Calculated properties

the gas-phase reaction Mo(SiH3)F5 → MoF5 + SiH3 was studied in ωB97M(2)//PBE0-D3(BJ) (remark: not checked against measurements), where its reaction enthalpy for bond cleavage at 298 K equals 102.8 kJ/mol.

the gas-phase reaction RuBr3 → RuBr2 + Br was studied in ωB97M(2)//PBE0-D3(BJ) (remark: not checked against measurements; spin-orbit coupling is treated only roughly), where its reaction enthalpy for bond cleavage at 298 K equals 202.5 kJ/mol.

the gas-phase reaction SbCl3(SMe2) → SbCl3 + Me2S was studied in r²SCAN-D4//PBE0-D3(BJ) (remark: not checked against measurements), where its reaction enthalpy for bond cleavage at 298 K equals 41.3 kJ/mol.

the gas-phase reaction YCp2(OMe) → YCp2 + OMe was studied in ωB97M-V//PBE0-D3(BJ) (remark: not checked against measurements), where its reaction enthalpy for bond cleavage at 298 K equals 479.9 kJ/mol, its reaction Gibbs energy, Δ_rG, at T = 298 K and p = 1 bar equals 435 kJ/mol, its reaction Gibbs energy, Δ_rG, at T = 500 K and p = 1 bar equals 402 kJ/mol and its reaction Gibbs energy, Δ_rG, at T = 700 K and p = 1 bar equals 368 kJ/mol.

Within ωB97M-V//PBE0-D3(BJ), the gas-phase reaction Ag(OtBu) → Ag + OtBu (remark: not checked against measurements) is found to have a reaction enthalpy for bond cleavage at 298 K of 195.4 kJ/mol, a reaction Gibbs energy, Δ_rG, at T = 298 K and p = 1 bar of 159 kJ/mol, a reaction Gibbs energy, Δ_rG, at T = 500 K and p = 1 bar of 132 kJ/mol and a reaction Gibbs energy, Δ_rG, at T = 700 K and p = 1 bar of 106 kJ/mol.

the gas-phase reaction TaF4(NEt2) → TaF4 + NEt2 was studied in PBE0-D3(BJ) (remark: not checked against measurements), where its reaction enthalpy for bond cleavage at 298 K equals 344.7 kJ/mol and its reaction entropy at 298 K and 1 bar equals 190 J/(mol K).

the gas-phase reaction Ru(PhEt)(cod) → Ru(PhEt) + cod (PhEt: ethylbenzene, cod: 1,5-cyclooctadiene) was studied in ωB97M(2)//PBE0-D3(BJ) (remark: not checked against measurements; far from the other functionals), where its reaction enthalpy for bond cleavage at 298 K equals 414.8 kJ/mol.

Within CCSD(T)//PBE0-D3(BJ), the gas-phase reaction Nb(SiH3)Cl4 → NbCl4 + SiH3 (remark: not checked against measurements) is found to have a reaction enthalpy for bond cleavage at 298 K of 144.4 kJ/mol.

Within ωB97M-V//PBE0-D3(BJ), the gas-phase reaction HfF(OMe)3 → HfF(OMe)2 + OMe (remark: not checked against measurements) is found to have a reaction enthalpy for bond cleavage at 298 K of 489.1 kJ/mol, a reaction Gibbs energy, Δ_rG, at T = 298 K and p = 1 bar of 432 kJ/mol, a reaction Gibbs energy, Δ_rG, at T = 500 K and p = 1 bar of 390 kJ/mol and a reaction Gibbs energy, Δ_rG, at T = 700 K and p = 1 bar of 348 kJ/mol.

Within r²SCAN-D4//PBE0-D3(BJ), the gas-phase reaction WCl5(OMe) → WCl5 + OMe (remark: not checked against measurements; spin-orbit coupling is treated only roughly) is found to have a reaction enthalpy for bond cleavage at 298 K of 280.1 kJ/mol.

the gas-phase reaction LiCl → Li + Cl was studied in PBE0-D3(BJ) (remark: not checked against measurements), where its reaction enthalpy for bond cleavage at 298 K equals 451.0 kJ/mol and its reaction entropy at 298 K and 1 bar equals 91 J/(mol K).

the gas-phase reaction BHBr2 → BHBr + Br was studied in ωB97M(2)//PBE0-D3(BJ) (remark: not checked against measurements), where its reaction enthalpy for bond cleavage at 298 K equals 432.1 kJ/mol.